We ran r2SCAN+D3(BJ)-ATM on HfSi$_{3}$O$_{8}$ in C222, #21 (remark: doubtful: it includes the strain energy of another functional's geometry) and found that its formation energy is -2.9 eV per atom. When manganese disilicide (MnSi$_{2}$) in Fm$\bar{3}$m, #225 is calculated with r2SCAN, the formation energy is 0.0 eV per atom. When GaAlN2 in Pmn21 is calculated with PBE (remark: doubtful: it includes the strain energy of another functional's geometry), the formation energy is -0.9 eV per atom. We ran MACE-MPA-0+D3(BJ) (machine-learned potential) on HfSnSi$_{2}$O$_{8}$ in P3m1, #156 and found that its formation energy is -2.5 eV per atom.